First-principles data

Within HISS, the (110) facet of TaPt₂Si₃ (space group Pmc2₁, no. 26) (10.0 Å thick) (remark: doubtful: it includes the strain energy of another functional's geometry) is found to have a surface energy of 2.07 J/m2.
Within DFT (r2SCAN), the (110) facet of Gd₂OS₂ (space group P2₁/c, no. 14) (10.6 Å thick) is found to have a surface energy of 1.12 J/m2.
The (112̄0) facet of PtCu₃ (space group R3̄m, no. 166) (4.0 Å thick) was studied in MEAM (force field), where its surface energy equals 1.61 J/m2.
Within hybrid DFT (HSE06), the (010) facet of Pb₃SnSSe₃ (space group Cm, no. 8) (6.4 Å thick) is found to have a surface energy of 0.38 J/m2.
Within hybrid DFT (HSE06), the (110) facet of Sc₃CP (space group Cmcm, no. 63) (10.0 Å thick) (remark: doubtful: it includes the strain energy of another functional's geometry) is found to have a surface energy of 1.72 J/m2.
The (100) facet of SrNbNO₂ (space group I4cm, no. 108) (8.3 Å thick) was studied in vdW-DF2 (remark: doubtful: it includes the strain energy of another functional's geometry), where its surface energy equals 1.23 J/m2.
The (112̄0) facet of Ag₃Cu₄ (space group R3̄m, no. 166) (4.1 Å thick) was studied in r2SCAN+SOC (remark: doubtful: it includes the strain energy of another functional's geometry), where its surface energy equals 1.29 J/m2.
The (010) facet of W₄Mo₂C₃ (space group Cm, no. 8) (4.5 Å thick) was studied in MACE-MPA-0 (machine-learned potential), where its surface energy equals 3.14 J/m2.
Within r2SCAN+SOC, the (110) facet of Hf₂Ti₃CN₄ (space group I4mm, no. 107) (8.7 Å thick) (remark: doubtful: it includes the strain energy of another functional's geometry) is found to have a surface energy of 1.49 J/m2.
Within rev-vdW-DF2, the (001) surface of Cr2Al3 (space group P4132) (11.3 Å film) (remark: doubtful: it includes the strain energy of another functional's geometry) is found to have a surface energy of 1.98 J/m2.
Within DFT-PBEsol, the (100) facet of BZrN₂Cl (space group I4̄m2, no. 119) (3.9 Å thick) is found to have a surface energy of 0.44 J/m2.
The (101) facet of Ag₂TeI₄ (space group I4/m, no. 87) (11.0 Å thick) was studied in hybrid DFT (HSE06), where its surface energy equals 0.04 J/m2.
Within hybrid DFT (HSE06), the (112̄0) facet of AgAuPdSn (space group P3m1, no. 156) (4.6 Å thick) (remark: doubtful: it includes the strain energy of another functional's geometry) is found to have a surface energy of 0.75 J/m2.
The (11-20) surface of KZnSb (space group P63/mmc) (6.7 Å film) was studied in DFT-PBEsol, where its surface energy equals 0.49 J/m2.
The (101̄0) facet of Rb₂NaAs (space group P6₃/mmc, no. 194) (9.3 Å thick) was studied in MACE-MPA-0 (machine-learned potential), where its surface energy equals 0.27 J/m2.
Within SevenNet-l3i5 (machine-learned potential), the (110) surface of Ca2PtPd (space group Fm-3m) (4.9 Å film) is found to have a surface energy of 0.41 J/m2.
The (100) facet of SrHg₂In₂ (space group I4/mmm, no. 139) (9.1 Å thick) was studied in SCAN+rVV10 (remark: doubtful: it includes the strain energy of another functional's geometry), where its surface energy equals 0.79 J/m2.
The (100) facet of Ni₂AuZn (space group Pmmn, no. 59) (6.4 Å thick) was studied in GAM (remark: doubtful: it includes the strain energy of another functional's geometry), where its surface energy equals 1.23 J/m2.
Within hybrid DFT (HSE06), the (100) facet of Ta₄WC₅ (space group C2/m, no. 12) (18.0 Å thick) (remark: doubtful: it includes the strain energy of another functional's geometry) is found to have a surface energy of 3.35 J/m2.
The (110) facet of HfPd₄Zn₅ (space group P4/mmm, no. 123) (8.7 Å thick) was studied in DFT-PBEsol, where its surface energy equals 1.49 J/m2.
Within DFT (r2SCAN), the (11-20) surface of CsK2At3 (space group P-3m1) (10.4 Å film) is found to have a surface energy of 0.17 J/m2.
The (110) facet of Cs₂KInCl₆ (space group Fm3̄m, no. 225) (11.5 Å thick) was studied in HSEsol+SOC (remark: doubtful: it includes the strain energy of another functional's geometry), where its surface energy equals 0.17 J/m2.
The (100) facet of SrPt₂ZnGe (space group I4̄m2, no. 119) (10.8 Å thick) was studied in BEEF-vdW (remark: doubtful: it includes the strain energy of another functional's geometry), where its surface energy equals 0.87 J/m2.
Within hybrid DFT (HSE06), the (110) facet of TiAu₂Zn₂ (space group Cmcm, no. 63) (8.2 Å thick) (remark: doubtful: it includes the strain energy of another functional's geometry) is found to have a surface energy of 1.45 J/m2.